Computed values

dangling bond on a Si atom back-bonded to three Si, near the interface between SiO2 and Si-strained Si0.75Ge0.25(001), 0.8 Å into the Si0.75Ge0.25 from interface 2, total charge 0, reaction: Si• + HF → Si-F + H
functional: r2SCAN + harmonic transition-state theory
remark: one path at one site in one model; the released atom ends up bonded, not free; only H's modes are counted; no tunnelling; not checked against measurements
forward H/D kinetic isotope effect at 125 °C: 4.9
forward H/D kinetic isotope effect at 400 °C: 2.6

(101) face of alpha-cristobalite SiO2 carrying 4.9 hydroxyls per square nanometre as single silanols, Zr atom (in C7H12NOZr; bonded to O, N and 5 C, and to O of the surface) of the adsorbed product of the step O-Zr(C5H5)(NMe2)2* + H2O → O-Zr(C5H5)(NMe2)(OH)* + HNMe2 (earlier: ZrCp(NMe2)3 binds at O-H and loses NMe2 as HNMe2), coverage 0.61 per nm²
functional: r2SCAN ΔSCF on r2SCAN+rVV10 geometries
remark: not checked against measurements; the product may have lower forms; less sure for a transition metal in a compound
core-level Zr 3d5/2 binding-energy shift (relative to Zr bonded to 3 N and 5 C in gaseous ZrCp(NMe2)3): 1.40 eV
initial-state part of the Zr 3d5/2 shift (relative to Zr bonded to 3 N and 5 C in gaseous ZrCp(NMe2)3): 1.63 eV
final-state (screening) part of the Zr 3d5/2 shift (relative to Zr bonded to 3 N and 5 C in gaseous ZrCp(NMe2)3): -0.23 eV